TASK gives an N vacancy near the interface of SiO2 on Si3N4 (model 2) (1.2 Å into the amorphous Si3N4 from interface 2, at a site bonded to 3 Si) (remark: one site in one model; a metastable level in HSE06; the same calculation in HSE06 missed its lab check) a 0/-1 CTL referenced to the VBM of amorphous Si3N4 of 1.04 eV.